[r²SCAN] cubic Ti3ZrO (Pm-3m): ΔE_f = -1.1 eV atom⁻¹
[HSE06] CsLiHgTe2 (I-4m2): ΔE_f = -0.9 eV atom⁻¹
[PBEsol] cubic InS (Pm-3m): ΔE_f = -0.2 eV atom⁻¹; vs experimental value: InS (Pnnm): formation enthalpy = -138 kJ/mol, or -0.715 eV/atom
[PBEsol] orthorhombic Y3Cu3AlIn2 (Amm2), Amm2 chemical order, 33% hetero-pairs: ΔE_f = -0.5 eV atom⁻¹
[r²SCAN] tetragonal LaCoGe (P4/nmm), FM state (remark: doubtful: it relaxed to a cell whose proportions differ from the given one's by over 8%): ΔE_f = -0.6 eV atom⁻¹
[rev-vdW-DF2] hexagonal SrCuGa (P6_3/mmc) (remark: doubtful: it includes the strain energy of another functional's geometry): ΔE_f = -0.3 eV atom⁻¹
[LAK] tetragonal NiPtAuZn (P4/mmm), FM state (remark: doubtful: it includes the strain energy of another functional's geometry): ΔE_f = -0.2 eV atom⁻¹
[SevenNet-0 (machine-learned potential)] tetragonal TaO2 (I4_1/amd): ΔE_f = -2.6 eV atom⁻¹
[HSE06] hexagonal Ta3Hf3GeSi2 (P-62m) (remark: doubtful: it includes the strain energy of another functional's geometry): ΔE_f = -0.5 eV atom⁻¹
[PBEsol] orthorhombic Bi2GeO5 (Cmc2_1): ΔE_f = -1.5 eV atom⁻¹
[HSE06] orthorhombic V5W3Pd4 (Imm2) (remark: doubtful: it includes the strain energy of another functional's geometry): ΔE_f = -0.2 eV atom⁻¹
[SCAN] FrKLaAgCl6 (F-43m): ΔE_f = -2.1 eV atom⁻¹
[PBEsol] hexagonal TiCr6Ge6 (P6/mmm): ΔE_f = -0.2 eV atom⁻¹
[r²SCAN] ScC2 (C2/m): ΔE_f = -0.5 eV atom⁻¹
[SevenNet-0 (machine-learned potential)] tetragonal SnSi3 (P-4m2): ΔE_f = 0.1 eV atom⁻¹
[r²SCAN] Cu3PS4 (P-43m): ΔE_f = -0.3 eV atom⁻¹
[OFR2] Zr3GaN (Cmcm) (remark: doubtful: it includes the strain energy of another functional's geometry): ΔE_f = -1.2 eV atom⁻¹
[r²SCAN] Ga4Al3N3As4 (Imm2): ΔE_f = -0.4 eV atom⁻¹
[AM05] SrCu3Ge4O12 (Im-3) (remark: doubtful: it includes the strain energy of another functional's geometry): ΔE_f = -1.5 eV atom⁻¹
[BEEF-vdW] tetragonal ScRhPtSn (I-4m2): ΔE_f = -0.9 eV atom⁻¹
[PBEsol+D3(BJ)] trigonal CaAu2Se2 (P-3m1) (remark: doubtful: it includes the strain energy of another functional's geometry): ΔE_f = -0.6 eV atom⁻¹
[rev-vdW-DF2] trigonal TiSnPtS6 (P3m1): ΔE_f = -0.8 eV atom⁻¹
[MACE-MPA-0 (machine-learned potential)] monoclinic Ca2LaPO6 (P2_1/c): ΔE_f = -2.8 eV atom⁻¹
[SevenNet-l3i5 (machine-learned potential)] cubic SbAuF6 (Fm-3m): ΔE_f = -1.8 eV atom⁻¹
[PBEsol] NaLi2MoF6 (R-3): ΔE_f = -2.6 eV atom⁻¹
[SevenNet-0 (machine-learned potential)] cubic Ir3Cd7 (Im-3m): ΔE_f = 0.1 eV atom⁻¹
[AM05] monoclinic Hg2InAlCl4 (Cm) (remark: doubtful: it relaxed to a cell whose proportions differ from the given one's by over 8%): ΔE_f = -1.0 eV atom⁻¹
[r²SCAN+D3(BJ)] trigonal Sn5S4Se6 (P3m1): ΔE_f = -0.5 eV atom⁻¹
[PBEsol] triclinic Mg2Cd2ZnS5 (P1), P1 chemical order, 55% hetero-pairs: ΔE_f = -1.0 eV atom⁻¹
[PBEsol] monoclinic RuCuAl4 (C2/m): ΔE_f = -0.4 eV atom⁻¹
[LDA] trigonal WGeSi2O8 (P3) (remark: doubtful: it includes the strain energy of another functional's geometry): ΔE_f = -2.2 eV atom⁻¹
[r²SCAN] Mn3AuN (P-4m2) (remark: doubtful: it includes the strain energy of another functional's geometry): ΔE_f = -0.4 eV atom⁻¹